When a (110)-oriented TiNiCu surface (I4mm) (non-spin-polarized) is calculated with r2SCAN, the E_surf is 1.93 J/m2.